Computed values

(11-2)-oriented S2 Sb1 surface (C2/m) by r2SCAN+rVV10 -> surface energy 0.40 J/m^2
brannerite cadmium metavanadate by r²SCAN -> formation energy per atom -2.30 eV atom⁻¹
C4 Ga1 V8 (P-3m1) by r²SCAN -> shear modulus G 112 GPa, modulus of elasticity 286 GPa
Si1 Te3 (P2_1/c) by DD-RSH-CAM with spin-orbit coupling -> theoretical band-gap energy 2.00 eV
ferrous dititanate (C2/c), ion: Cu, by: interstitial, directions: 1 by a learned potential (on structures that it relaxed and DFT didn't) -> MLIP migration barrier of interstitial Cu along the lowest-energy path 0.669 eV
scandium carbodiimide (R-3c) by r²SCAN -> total magnetic moment per atom 0.00 μ_B/atom
C16 Hf1 Lu7 Nb8 (P-1) by r²SCAN -> formation energy per atom -0.71 eV atom⁻¹
Co4 Fe1 (I4/m) by r²SCAN -> shear modulus G 71 GPa, modulus of elasticity 192 GPa
In2 Ti5 (C2/m) by r²SCAN -> bulk modulus 102 GPa
CaIn2 (P63/mmc) by r2SCAN+rVV10 -> V/N 26.6 Å3/atom
(001)-oriented tungsten digermanide surface (Pnma) by RPBE -> vacuum work function 4.47 eV
hydrated lime-II by r2SCAN+U ΔSCF, scaled to measurement -> estimated energy of the first Ce³⁺ 4f–5d absorption band 3.60 eV